Computed values

crystal & method & distance to the nearest Ru atom (at its lowest site) [Å] & height above the clean surface's outermost atom (at its lowest site) [Å] & Bader charge (at its lowest site) [e] & magnitude of its Hirshfeld spin moment (at its lowest site) [μB] \\
\hline
single H adatom on the Ru(10$\bar{1}$0) surface & GGA-PBEsol & 1.86 & 0.92 & -0.23 & 0.00 \\